| Compound | Space group | System | Theory | Remark | Result |
|---|---|---|---|---|---|
| Zr3CrSe6 | R-3 | - | N12 | - | total magnetic moment per atom 0.24 μB per atom |
| NbPt3 | I4/mmm | +2.4% biaxial strain in the (001) plane | r²SCAN | - | average Fermi velocity 4.769 10⁵ m/s; strain-induced change in total energy 17.62 meV per atom; mean in-plane stress σ∥ (positive = tensile) 7.645 GPa |
| CoAg2Sb8 | P-1 | - | PBEsol+DMFT | - | maximum dynamically screened moment of a d shell in the paramagnetic state 0.083 μ_B; largest instantaneous d-shell magnetic moment 1.322 μ_B; mass enhancement m*/m 1.045 |
| NbIr2Al | Fm-3m | - | HSE06 | doubtful: it includes the strain energy of another functional's geometry | formation energy from the elements -0.66 eV atom⁻¹ |
| HfNbSi2C4 | P3m1 | - | PBEsol+DMFT | - | maximum dynamically screened moment of a d shell in the paramagnetic state 0.081 μ_B; largest instantaneous d-shell magnetic moment 1.613 μ_B; mass enhancement m*/m 1.030 |
| HfAl2F8 | C2/m | on the lattice of HfGa2F8 | r²SCAN | - | computed minimum vertical band gap 3.090 eV |
| V6CSb | R-3 | - | MACE-MPA-0 (machine-learned potential) | without LO-TO splitting | highest optical phonon frequency at Γ 490 1/cm |
| La4In5Te13 | Pbam | - | v2-sregTM | - | N(E) within ~0.4 eV of EF 0.189 states/eV per atom |
| AgZrP2 | P4/nmm | - | SCAN | - | N(E) within ~0.2 eV of EF 0.315 states/eV per atom |
| Ta8NbV5 | Pm | -3% uniaxial strain along [100], other dimensions held | PBEsol | - | N(E) within ~0.4 eV of EF 1.401 states/eV per atom; strain-induced change in total energy 12.96 meV per atom; uniaxial tensile stress (negative in compression) -8.640 GPa |
| Sc2SeTe2 | R-3m | +1.6% biaxial strain in the (0001) plane | r2SCAN+rVV10 | - | strain-induced change in total energy 4.350 meV per atom; mean in-plane stress σ∥ (positive = tensile) 1.548 GPa |
| La4N2O3 | C2/m | +0.8% biaxial strain in the (001) plane | PBEsol | - | average volume per atom 18.9 Å³/atom |
| Ta2Ni3 | P4/nmm | +1% biaxial strain in the (001) plane | LDA | - | N(E) within ~0.2 eV of EF 0.496 states/eV per atom; strain-induced change in total energy 3.329 meV per atom; mean in-plane stress σ∥ (positive = tensile) 4.191 GPa |
| Ge2Zn2SeTe3 | P3m1 | - | LDA | doubtful: the gap is so narrow that the bands may be crossed or inverted | computed bandgap 0.10 eV |
| WReTe4 | Pmmn | - | PET-OMat-S (machine-learned potential) | doubtful: it includes the strain energy of another functional's geometry | formation energy from the elements 0.04 eV atom⁻¹ |
| SnPtSe4 | C2/m | - | LDA+SOC | - | computed bandgap 0.45 eV |
| SrNa2S2 | I4/mmm | - | PBEsol | doubtful | hole effective mass mh* harmonically averaged over directions 0.619 m0 |
| CBrN | R3m | - | rVV10 | - | electron band mass 0.85 m0 |
| ZrMo2SiC4 | P3m1 | +0.5% biaxial strain in the (11-20) plane | r²SCAN | - | N(E) within ~0.2 eV of EF 0.323 states/eV per atom; strain-induced change in total energy 0.552 meV per atom; mean in-plane stress σ∥ (positive = tensile) 1.441 GPa |
| CrTi2NbN4 | C2/m | - | OFR2 | - | N(E) within ~0.2 eV of EF 0.616 states/eV per atom; spin polarization around the Fermi energy 19.13 %; maximum site-projected spin moment 1.843 μ_B |
| ZnSnS3 | R-3 | - | PBEsol | - | formation energy from the elements -0.49 eV atom⁻¹ |
| In4N2AsSb | P-4m2 | +1% uniaxial strain along [100] | PBEsol | - | N(E) within ~0.2 eV of EF 0.259 states/eV per atom; strain-induced change in total energy 0.465 meV per atom; uniaxial tensile stress (negative in compression) 0.738 GPa |
| Y8Au | P-62m | - | SevenNet-l3i5 (machine-learned potential) | - | formation energy from the elements -0.19 eV atom⁻¹ |
| Cs2SrTe2O8 | R-3m | - | PBEsol | - | average volume per atom 19.1 Å³/atom |
| Cs2SiS3 | C2/m | - | HSE06 | - | computed minimum vertical band gap 4.103 eV |
| CrPt5As | P4/mmm | - | PET-OMat-S (machine-learned potential) | - | formation energy from the elements -0.23 eV atom⁻¹ |
| NaCrTe2 | P-3m1 | - | HSE06 | - | computed bandgap 0.62 eV |
| MnCu7 | I4/mmm | - | PBEsol | - | volumetric mass density 8.887 g cm⁻³; average nearest-neighbour interatomic distance 2.542 Å; lattice parameter along the a axis 5.108 Å; cell parameter along the c axis 7.157 Å; mean distance d_avg of the 12 nearest atoms from the Cu site 2.546 Å |
| Mo3MnSe8 | R-3m | - | HSE06 | doubtful | total magnetic moment per atom 0.07 μB per atom |
| In3Ga3Al4P6As4 | Cm | - | PET-OMat-S (machine-learned potential) | without LO-TO splitting | highest optical phonon frequency at Γ 430 1/cm |
| Zn2STe | I-42d | - | PBEsol | - | bulk elastic modulus 63 GPa |
| Zn3CdIr4Rh4Al4 | P-43m | - | r²SCAN | - | average volume per atom 13.8 Å³/atom |